Computed values

(111) L12 Tl3Y surface, 8.1 Å thick; sX-LDA (remark: doubtful); density of states within about 0.2 eV of the Fermi level 0.624 states/eV per atom
(100) Ta3Ge2 surface (space group P4/mbm), 13.6 Å thick; GGA-PBEsol; density of states within about 0.2 eV of the Fermi level 0.507 states/eV per atom